Within PBEsol on HSE06 geometries, the Cl-N pair (Cl_C–Nᵢ) in 4H-SiC (4H polytype, charge -1, spin 1/2, on the hexagonal site of C, about Cs symmetry, nucleus: N with 3 Si at 1.77 to 1.85 Å, part of the defect, 4.09 Å from the atom with the most spin) is found to have a ¹⁴N isotropic hyperfine coupling constant of 1.27 MHz, a ¹⁴N anisotropic hyperfine constant b (A∥ = a + 2b) of 0.42 MHz, a ¹⁴N nuclear quadrupole coupling constant of -1.85 MHz and a net unpaired spin inside the atomic Voronoi polyhedron of 0.007 electrons.
The Si-vacancy pair (Si_B–V_B) in c-BN (charge -1, spin 1/2, about Cs symmetry, nucleus: N with 3 B at 1.47 to 1.48 Å, 2.8 Å from the atom with the most spin, mean of 2 alike) was studied in r²SCAN on HSE06 geometries (remark: in a test radical the isotropic part was over 25% off the all-electron value), where its ¹⁴N isotropic hyperfine coupling constant equals 6.72 MHz and its ¹⁴N anisotropic hyperfine constant b (A∥ = a + 2b) equals 2.94 MHz.
The Y-Zn pair (Y_Al–Zn_Al) in w-AlN (charge +1, spin 1, about C1 symmetry, nucleus: N with 3 Al at 1.86 to 1.90 Å and 1 Zn at 1.93 Å, 2.95 Å from the atom with the most spin) was studied in r²SCAN on HSE06 geometries (remark: in a test radical the isotropic part was over 25% off the all-electron value), where its ¹⁴N isotropic hyperfine coupling constant equals 6.33 MHz and its ¹⁴N anisotropic hyperfine constant b (A∥ = a + 2b) equals 4.35 MHz.
The Ge-Mn pair (Ge_Ga–Mn_Ga) in hexagonal GaN (charge 0, spin 5/2, about C1 symmetry, nucleus: N with 1 Ge at 1.83 Å, 2 Ga at 1.94 to 1.95 Å and 1 Mn at 2.11 Å, 2.11 Å from the atom with the most spin) was studied in r²SCAN on HSE06 geometries (remark: in a test radical the isotropic part was over 25% off the all-electron value), where its ¹⁴N isotropic hyperfine coupling constant equals 2.40 MHz and its ¹⁴N anisotropic hyperfine constant b (A∥ = a + 2b) equals 0.41 MHz.
Within r²SCAN on HSE06 geometries, the Hf-vacancy pair (Hf_Si–V_N) in β-Si₃N₄ (charge -2, spin 1/2, on the N site with 3 Si at a mean 1.74 Å, about Cs symmetry, nucleus: N with 3 Si at 1.72 to 1.74 Å, 3.6 Å from the atom with the most spin, mean of 2 alike) (remark: in a test radical the isotropic part was over 25% off the all-electron value) is found to have a ¹⁴N isotropic hyperfine coupling constant of 7.65 MHz and a ¹⁴N anisotropic hyperfine constant b (A∥ = a + 2b) of 1.37 MHz.